Computed values

substitutional N on the O site in amorphous Ga-Zn-O (Ga:Zn = 1:5), oxygen position formerly bound to one gallium (1.82 Å) and three zinc atoms (1.96, 2.02, 2.38 Å)
functional: HSE06
remark: a learned potential made the glass; not checked against measurements, and a related check on crystals missed; one site in one model
charge-state transition level (1-/1+) referenced to the VBM: 1.30 eV

an isolated pair of neutral Be and Ni atoms, lowest electronic state found
functional: scalar-relativistic r²SCAN
relative energy E_rel of the second-lowest vs. the lowest electronic configuration found at 0.35 Å: 0.03 eV
relative energy E_rel of the second-lowest vs. the lowest electronic configuration found at 0.4 Å: 0.05 eV
relative energy E_rel of the second-lowest vs. the lowest electronic configuration found at 0.45 Å: 0.06 eV
relative energy E_rel of the second-lowest vs. the lowest electronic configuration found at 0.5 Å: 0.08 eV
relative energy E_rel of the second-lowest vs. the lowest electronic configuration found at 0.6 Å: 0.08 eV
relative energy E_rel of the second-lowest vs. the lowest electronic configuration found at 0.7 Å: 0.27 eV

W(110)/m-HfO2(010)/W(110) stack with 5.6 extra O atoms per nm², W atom (bonded to 2 O at 2.06 to 2.43 Å and 8 W at 2.60 to 3.27 Å; in the electrode's outer plane) in a stack
functional: LAK ΔSCF on r²SCAN geometries
remark: atoms' shifts narrowly missed their lab check; one small model of the interface
E_B(W 4f7/2) relative to E_F, calibrated to one measured peak: 31.09 eV
ΔE_B(W 4f) relative to the mean line inside the electrode: -0.06 eV

non-crystalline In–Ga–Zn oxide with [In]:[Ga]:[Zn] = 4:2:3, O atom (bonded to 2 In, 1 Ga and 1 Zn; 2.73 Å from the defect) at an O vacancy holding two H (charge +2; as one H on metal and a hydroxyl; the missing O was bonded to 3 In and 1 Zn; nearest metals In at 2.0 Å, Zn at 2.1 Å, In at 2.3 Å, In at 2.7 Å and Ga at 3.1 Å)
functional: HSE06 on r²SCAN geometries
remark: such values missed their lab check; a learned potential made the glass; the sign means little, as η is near 1
NQCC C_Q for ¹⁷O: -2.04 MHz

gas-phase dissociation GeCl2(thf)⁺ → GeCl2⁺ + THF, thf: tetrahydrofuran
functional: ωB97M-V//ωB97X-D3(BJ)
remark: not checked against measurements
ΔE of dissociation at 0 K: 2.49 eV

amorphous HfO2 with 6.7 OH per nm², C atom (bonded to H, N and C; one of 2 alike) of intact adsorbed pyridine, coverage 0.84 per nm²
functional: HSE06 ΔSCF on r²SCAN+rVV10 geometries
remark: not checked against measurements; one small patch, and a learned potential made the glass
core-level C 1s binding-energy shift (relative to C bonded to H, N and C in gaseous pyridine): -0.79 eV

HfZrO4 in Pc, vacancy of O, on the O site with 2 Hf + 2 Zr neighbours at a mean 2.19 Å, net spin 1 μB at charge +1 and 0 μB at charge 0, in a metastable form at charge +1
functional: HSE06
remark: the host also self-traps holes; such barriers missed their lab check, and real ones can be far lower
hole capture barrier E_b (classical, CCD, initial charge state q = 0): 2.25 eV
non-radiative hole-capture barrier by Marcus theory, starting from charge state 0: 2.12 eV

V(NEtMe)4 adsorbed on α-cristobalite SiO2(101) with 4.9 single silanols per nm², coverage 0.61 per nm², intact
functional: r²SCAN+rVV10
minimum H-bond length, surface O-H···N (H···acceptor distance): 1.61 Å
largest change in V-N bond length on adsorption: 0.060 Å
largest change in C-N bond length on adsorption: 0.020 Å

half-monolayer (2×1) phase of O in triply coordinated sites on Mo(110), C atom (bonded to 3 H and C; one of 3 alike) of intact adsorbed tBuCOOH, at a coverage of 0.89/nm²
functional: r²SCAN ΔSCF on r²SCAN+rVV10 geometries
remark: not checked against measurements
initial-state part of the C 1s shift (relative to C bonded to 3 H and C in gaseous tBuCOOH, after adding the adsorbate-free surface's work function): 0.91 eV

polar orthorhombic (Pca21) HfO2 with Be on 9.38% of the cation sites and compensating vacancies on 4.69% of the O sites, cell and ions relaxed to zero stress, single Hf29Be3O61 SQS cell, single-domain state, 1 along the long axis, 3 along P measured from the fluorite phase
functional: r2SCAN
remark: not checked against measurements; the polar phase is strongly distorted; a more distorted form of the stress-free polar phase is lower
e33: -0.74 C/m²
e31: -1.01 C/m²
e32: -0.97 C/m²
e15: -0.06 C/m²
e24: 0.54 C/m²

pristine Al(111), C atom (in CH3; bonded to 3 H, and to Al of the surface) of reacted InMe3 (split into C2H6In (on Al) and CH3 (on Al)), at a coverage of 0.91/nm²
functional: r²SCAN ΔSCF on r²SCAN+rVV10 geometries
remark: not checked against measurements; other products may be lower
C 1s core-level shift relative to C bonded to 3 H and In in gas-phase InMe3, with the work function of the adsorbate-free surface added: -2.17 eV
initial-state part of the C 1s shift (relative to C bonded to 3 H and In in gaseous InMe3, after adding the adsorbate-free surface's work function): -0.02 eV
final-state (screening) part of the C 1s shift (relative to C bonded to 3 H and In in gaseous InMe3, after adding the adsorbate-free surface's work function): -2.15 eV

ferroelectric LiNbO3 in R3c, Sn on Nb's site, with the pure elements as reservoirs
functional: rev-vdW-DF2 with HSE06 band edges
remark: not checked against measurements
formation energy with the Fermi level at midgap: 4.91 eV
lowest-formation-energy charge state at midgap: -1 e

non-crystalline In–Ga–Zn oxide with [In]:[Ga]:[Zn] = 1:3:6, O atom (of a hydroxyl; neighbours Ga at 1.89 Å (which has 3 O), Ga at 1.95 Å (4 O); H at 0.988 Å; 0.99 Å from the defect) at an O vacancy holding two H (charge +2; as one H on metal and a hydroxyl; the missing O was bonded to 1 Ga and 3 Zn; nearest metals Ga at 1.7 Å, Zn at 2.0 Å, Zn at 2.1 Å, Zn at 2.4 Å and Ga at 3.3 Å)
functional: r2SCAN
remark: not checked against measurements; a learned potential made the glass; includes a lasting rearrangement of the glass; without the cell's charged background, about 0.2 eV higher per unit of positive charge; with the core hole its sign may differ
O 1s XPS binding energy shift (initial-state approximation) referenced to the mean of all O sites in the defect-free film: 1.17 eV
initial-state ΔBE(O 1s) vs. the same atom without the defect: 0.55 eV

InGaZnO4 quenched into the amorphous state at 3 K ps⁻¹, O atom (bonded to 1 In, 1 Ga and 1 Zn at 1.82 to 2.13 Å), quenched, defect-free, sample ID 3
functional: LAK on r²SCAN geometries
remark: such values missed their lab check; a learned potential made the glass
NQCC C_Q for ¹⁷O: 4.26 MHz

free pair of neutral sodium and lead atoms, lowest-energy electronic state found
functional: scalar-relativistic r²SCAN
relative energy E_rel of the second-lowest vs. the lowest electronic configuration found at 1.2 Å: 0.35 eV
relative energy E_rel of the second-lowest vs. the lowest electronic configuration found at 1.3 Å: 0.44 eV
relative energy E_rel of the second-lowest vs. the lowest electronic configuration found at 1.4 Å: 0.50 eV
relative energy E_rel of the second-lowest vs. the lowest electronic configuration found at 1.5 Å: 0.57 eV
relative energy E_rel of the second-lowest vs. the lowest electronic configuration found at 1.6 Å: 0.67 eV
relative energy E_rel of the second-lowest vs. the lowest electronic configuration found at 1.8 Å: 0.93 eV

amorphous TiO2 surface with an OH density of 4.1 nm⁻², reaction C6H11O* + H2O → C6H12O + OH* at a full inhibitor layer of 3-hexyne (bound by hexyne + H* → C6H11*; 2.7 per nm²), supercell area of 1.46 nm²
functional: rev-vdW-DF2//r²SCAN+rVV10
remark: r2SCAN+rVV10 missed its lab check on layers' densities and losses; one patch of a glass that a learned potential made
activation barrier relative to the adsorbed state: 0.90 eV
transition-state energy relative to the separated reactants: 0.17 eV
ΔE_rxn (separated reactants → adsorbed products): -0.07 eV
E(separated products) − E(separated reactants): 0.45 eV
energy cost of desorbing the volatile by-product: 0.52 eV

gaseous Se(OH)2, name: dihydroxoselenium
functional: ωB97M-V//ωB97X-D3(BJ)
Se 4p weight in the excess-electron MO of the relaxed anion: 68 %
O 2p weight in the excess-electron MO of the relaxed anion: 29 %
rms radius of the anion orbital holding the extra electron after geometry relaxation: 1.7 Å

beta-Si3N4 in P63/m, Ti on Si's site, net spin 0 μB at charge 0 and 1 μB at charge -1
functional: r²SCAN + one-dimensional multiphonon theory with HSE06 coupling
remark: such values missed their lab check badly, and real capture can be far faster
direct MPE electron capture cross section at 300 K (initial charge 0): 3.9e-17 cm²

amorphous Ga-Zn mixed oxide with a molar Ga-to-Zn ratio of 1:2, O atom (bonded to 2 Ga and 1 Zn; 2.28 Å from the defect) at an O vacancy (charge +2; the missing O was bonded to 2 Ga and 2 Zn; nearest metals Ga at 2.1 Å, Zn at 2.4 Å, Zn at 2.8 Å, Ga at 3.0 Å and Zn at 3.4 Å)
functional: LAK on r²SCAN geometries
remark: such values missed their lab check; a learned potential made the glass; includes a lasting rearrangement of the glass
NQCC C_Q for ¹⁷O: 5.20 MHz

H/Si(110) (H-capped everywhere but the reacting site), band of the twist of SiH2 bonded to Cl and Si (one mode per cell) at the reacting site before the step SiH2Cl* → SiH* + HCl(g) (at two bonded surface atoms (Si-SiH2Cl and Si-H)), simulation cell of 1.3 nm²
functional: PBEsol
remark: not checked against measurements
infrared band strength per cell for out-of-plane polarisation: 0.0 km/mol

monoclinic HfO2(010) slab contacted on both sides by TiN(001), with a surplus of 7.5 O atoms nm⁻², N vacancy (in the electrode's outer plane; nearest its centre are O at 0.3 Å, Ti at 1.9 Å and Ti at 2.0 Å) in a stack
functional: PBEsol on r²SCAN geometries
remark: atoms' shifts narrowly missed their lab check; one small model of the interface; includes a wider rearrangement of the stack; atoms move off their sites
defect-induced O 1s core-level binding-energy shift without final-state effects, for an individual atom 0.3 Å from the defect centre: 0.45 eV
defect-induced Ti 2p core-level binding-energy shift without final-state effects, for an individual atom 1.9 Å from the defect centre: 0.22 eV
defect-induced Ti 2p core-level binding-energy shift without final-state effects, for an individual atom 2.0 Å from the defect centre: 0.10 eV
defect-induced Ti 2p core-level binding-energy shift without final-state effects, for an individual atom 2.1 Å from the defect centre: 0.00 eV
defect-induced O 1s core-level binding-energy shift without final-state effects, for an individual atom 2.5 Å from the defect centre: 0.21 eV
defect-induced N 1s core-level binding-energy shift without final-state effects, for an individual atom 2.6 Å from the defect centre: 0.11 eV

180-degree domain wall lying in (010) in ferroelectric Pca21 Hf0.5Zr0.5O2, with the tetragonal pattern reversed and the polar layers in register, which is locally Pbca, cations ordered in planes that alternate along c, at -2% biaxial strain across the polar axis
functional: HSE06 on r²SCAN+rVV10 geometries
remark: not checked against measurements
areal energy density of the domain wall: -50.5 mJ/m²
domain-wall migration barrier for a one-step move of the whole wall, oxygen crossing the cation plane: 216.9 mJ/m²

AlN in P63mc, #186, Sb on Al's site at the prismatic stacking fault on (11-20), 1/2[1-101] translation, in the 0 charge state
functional: HSE06 on r²SCAN geometries
remark: not checked against measurements
segregation energy at the site closest to the fault plane (negative = bound): -1.506 eV

Co(0001) at full monolayer H* coverage on fcc sites, reaction BuSH → SBu* + H* (by S-H scission; BuSH = butanethiol), supercell area of 0.84 nm²
functional: optB88-vdW//r²SCAN+rVV10
remark: not checked against measurements
ΔE_rxn (separated reactants → adsorbed products): 0.31 eV

non-crystalline In–Ga–Zn oxide with [In]:[Ga]:[Zn] = 3:1:1, In atom (with a share of the trapped electrons; neighbours O at 2.21, 2.27, 2.40 and 2.50 Å; nearest metal Zn at 2.63 Å; 2.54 Å from the defect) at interstitial H (charge -1; as a hydroxyl; nearest metals In at 2.5 Å, Zn at 2.7 Å, In at 2.7 Å, In at 2.8 Å and Zn at 3.1 Å)
functional: r2SCAN
remark: not checked against measurements; a learned potential made the glass; it may ionize in a larger cell; metals trap two of the electrons, and in HSE06 such forms are almost never as stable as charge +1; without the cell's charged background, about 0.2 eV higher per unit of positive charge; with the core hole its sign may differ
In 1s XPS binding energy shift (initial-state approximation) referenced to the mean of all In sites in the defect-free film: 0.52 eV
initial-state ΔBE(In 1s) vs. the same atom without the defect: 0.44 eV

Cu(111) surface with adsorbed Cu(CH3C(O)CHC(CH2)O)
functional: r²SCAN+rVV10//rev-vdW-DF2
remark: the same calculation in rev-vdW-DF2 missed its lab check
formation energy relative to Cu(s), CH4(g), H2O(g) and H2(g): 6.40 eV

gaseous GaMe(vinyl), name: methyl(vinyl)gallium
functional: ωB97X-D3(BJ)
q_Hirshfeld(Ga): 0.33 e
Hirshfeld charge of the methyl ligand: -0.16 e
Hirshfeld partial charge on the CH=CH2 group: -0.17 e
net Hirshfeld spin population at the Ga site: 0.74
Hirshfeld spin population of the methyl group: 0.14
vinyl Hirshfeld spin population: 0.12

electron-impact cracking of WF3(NH2) gas to WF3⁺ + NH2 + 2e⁻
functional: ωB97M-V//ωB97X-D3(BJ)
remark: not checked against measurements; a ground state's spin is unsure; spin-contaminated
thermochemical threshold at 0 K: 12.18 eV

gas-phase dissociative electron attachment e⁻ + SnCp → Sn + Cp⁻
functional: ωB97M-V//ωB97X-D3(BJ)
remark: not checked against measurements; an atom's spin-orbit lowering may be too small
thermochemical threshold at 0 K: 0.54 eV

gas-phase electron-impact dissociative ionization HfF3(NH2) + e⁻ → NH2⁺ + HfF3 + 2e⁻
functional: PBE0-D3(BJ)//ωB97X-D3(BJ)
remark: not checked against measurements
thermochemical threshold at 0 K: 15.60 eV

Si2N2O in Cmc21, vacancy of N next to a vacancy of Si, charge +1, spin 1, about C1 symmetry, nucleus: N with 2 Si at 1.72 Å, with the most spin
functional: HSE06
isotropic part of the nitrogen-14 hyperfine tensor: 12.4 MHz
¹⁴N anisotropic hyperfine constant b (A∥ = a + 2b): 19.7 MHz
¹⁴N nuclear quadrupole coupling constant: 5.40 MHz
EFG asymmetry (V_xx − V_yy)/V_zz: 0.39
N↑ − N↓ in the atom's Voronoi cell: 0.860 electrons
N_s↑ − N_s↓ in the atom's PAW sphere: 0.019 electrons

formation of Ru(CH3C(O)CHC(CH2)O)(acac)* and OH* from Ru(acac)2* and O* on Ru(0001), acac: acetylacetonate
functional: rev-vdW-DF2
remark: this method missed its lab check
activation barrier with respect to the separately adsorbed reactants: 1.21 eV